r²SCAN gives cubic Co21In2B6 in No. 225 a bulk modulus B_0 of 202 GPa.
r2SCAN+rVV10 predicts that trigonal Ge3Te2Se in No. 164 has a bulk modulus B_0 of 59 GPa.
r²SCAN predicts that trigonal Ni10ZnP3 in No. 164 has a bulk modulus B_0 of 210 GPa.
r²SCAN predicts that orthorhombic Y2CuSe in No. 63 has a bulk modulus B_0 of 77 GPa.